Calculated properties

When Al1 Co1 O3 (0001) [R-3] (4.3 Å film) is calculated with GGA-PBEsol, the conduction band minimum below the vacuum level is 3.0 eV.
When Cd2 Cl1 P1 (11-20) [P3m1] (6.4 Å film) is calculated with SCAN, the conduction band minimum below the vacuum level is 4.2 eV.
We ran r²SCAN on Cd1 Mg3 Te6 Zn2 (10-10) [P31m] (20.1 Å film) and found that its conduction band minimum below the vacuum level is 3.5 eV.
When tetragonal rutile stannic oxide (001) (6.5 Å film) is calculated with HSEsol, the conduction band minimum below the vacuum level is 6.1 eV. When SnO2 (P42/mnm) is measured, the electron affinity is 4.3 eV.
We ran HSE06@PBE on a freestanding sheet of Br6 Ge1 Zn1 [R3] (2 layers) and found that its conduction band minimum below the vacuum level is 5.3 eV.
When hexagonal zinc(II) sulfide (10-10) (16.7 Å film) is calculated with LAK, the conduction band minimum below the vacuum level is 3.4 eV. In the lab, ZnS (cubic, F-43m) shows an electron affinity of 3.9 eV (298 K).
We ran HSE on the (11-20) surface of CsKBr2 [R-3m] (7.5 Å film) and found that its conduction band minimum below the vacuum level is 1.5 eV.
When corundum-type indium sesquioxide (0001) (7.4 Å film) is calculated with PBE+D3(BJ), the conduction band minimum below the vacuum level is 5.2 eV. As measured, In2O3 (Ia-3) has an electron affinity of 4.5 eV.
When a freestanding sheet of Se1 Te1 W1 [P63mc] (4 layers) is calculated with LDA (remark: doubtful), the conduction band minimum below the vacuum level is 5.5 eV.
We ran LDA on wurtzite Si0.5Ge0.5 (11-20) (7.9 Å film, hydrogen-capped) and found that its conduction band minimum below the vacuum level is 3.2 eV.
When the (010) surface of marcasite-type RuAs2 [Pnnm] (12.3 Å film) is calculated with GGA-PBEsol, the conduction band minimum below the vacuum level is 4.8 eV.
We ran GGA-PBE on chalcopyrite-type zinc tin antimonide (110) (8.8 Å film) and found that its conduction band minimum below the vacuum level is 4.4 eV.